Simulation summary

PET-OMAD-S (machine-learned potential) predicts that tetragonal RhTa (P4/mmm, no. 123) has a c44 of 95.73 GPa, a ν_VRH of 0.345, a longitudinal sound speed in the polycrystalline material of 4.728 km/s, a S-wave velocity of the polycrystalline material of 2.299 km/s and a Debye temperature derived from elastic moduli of 309.3 K.
optB86b-vdW gives orthorhombic Zn4Mg6AuCu (Imm2, no. 44) a density of electronic states g(E) within roughly 0.4 eV on either side of the Fermi level of 0.262 states/eV per atom.
SevenNet-0 (machine-learned potential) predicts that rhombohedral BiSb (R3m, no. 160) has a formation energy per atom of 0.00 eV/atom.
Measurements on Si3N4 (P63/m) find a refractive index of 2.02 (β, single crystal, at 589 nm, in the basal plane, immersion). Measurements on Si3N4 (γ, spinel, Fd-3m) find an exciton binding energy of 0.65 eV (approximate). HSE06+BSE gives beta-Si3N4 an E_B of the lowest-lying direct exciton of 0.442 eV and a RI at 589 nm (incl. excitons) of 2.057.
r2SCAN gives orthorhombic ZnCu2SiSe2Te2 (Fmm2, no. 42) (+1% axial strain in the [001] direction) a longest Cu bond length in the first coordination shell of 2.550 Å and an avg. transverse strain ε_T of -0.359 %.
r2SCAN gives BaPtCd3 (I4mm) (remark: without LO-TO splitting) a top zone-centre optical mode of 140 cm-1.
PBEsol+DMFT gives tetragonal PdRuP (P4/nmm, no. 129) (in the CoPdP lattice) a highest long-lived on-site d-electron moment in the paramagnetic (PM) phase of 0.139 μB, a max. instantaneous d moment of 1.453 μB and an effective mass enhancement of 1.134.
r2SCAN predicts that triclinic GaAg2BSe3S (P1, no. 1) has a direction-averaged optical dielectric constant of 7.631 and a polarization-averaged long-wavelength refractive index of 2.763.
MACE-MPA-0 (machine-learned potential) gives PtPdCu2 (Fm-3m) a formation energy per atom of -0.13 eV/atom.
MS-PBEl predicts that Fe3PdO (Pm-3m) has a magnetization M of 1.67 μ_B/atom.
WC gives cubic AlZn3 (Pm-3m, no. 221) a density of electronic states g(E) within roughly 0.4 eV on either side of the Fermi level of 0.304 states/eV per atom.
MS-PBEl predicts that tetragonal ordered Ta0.5Nb2.5Co (I4/mmm, no. 139) has a mean atomic volume of 15.9 Å³ per atom.
vdW-DF-C09 predicts that 1T-NbSe2 (shear strain of +1.8% between the [11-20] and [0001] directions) (remark: without LO-TO splitting) has a top zone-centre optical mode of 304 cm-1.
MACE-MPA-0 (machine-learned potential) gives tetragonal Mg4CsPAs2 (P4/mmm, no. 123) ((100) in-plane biaxial strain of +1%) (remark: without LO-TO splitting) a top zone-centre optical mode of 280 cm-1.
r²SCAN+D4 predicts that tetragonal Ga2Ca5BaO2 (I4/mmm, no. 139) has a density of electronic states g(E) within roughly 0.4 eV on either side of the Fermi level of 0.423 states/eV per atom.
mBJ gives cubic NbGaBa2O6 (Fm-3m, no. 225) (remark: doubtful) an electron band mass of 2.18 m₀.
PBEsol predicts that Na2AsH (I4mm) (remark: doubtful: two programs disagree under PBEsol) has a wavenumber of the lowest-lying optical phonon at the Brillouin zone centre (negative if imaginary) of 123.8 cm-1.
r²SCAN+rVV10 predicts that trigonal ZrMo3Se8 (P-3m1, no. 164) (in the Hf3ZrSe8 lattice) has a magnetization M of 0.50 μ_B/atom.
r2SCAN predicts that MgHgTe2 (Pmn21) (at 2 GPa) has a wavenumber of the lowest-lying optical phonon at the Brillouin zone centre (negative if imaginary) of 16.37 cm-1.
LDA gives orthorhombic FeMnSi8 (Cmmm, no. 65) a density of electronic states g(E) within roughly 0.4 eV on either side of the Fermi level of 0.485 states/eV per atom, a spin polarisation in the vicinity of the Fermi level of -3.16 % and a max. atomic spin moment m_s of 0.209 μB.
PBEsol predicts that hexagonal ScFrS2 (P63/mmc, no. 194) has a total (electronic + ionic) dielectric constant of 15.9.
PBEsol predicts that CsLaLuF7 (Amm2) has a mean atomic volume of 18.6 Å³ per atom.
PET-OMat-S (machine-learned potential) predicts that CaHfIr2Al (I-4m2) (remark: without LO-TO splitting) has a top zone-centre optical mode of 304 cm-1.
rev-vdW-DF2 predicts that 4H-SnS2 (at 3 gigapascals) has a mean atomic volume of 21.4 Å³ per atom.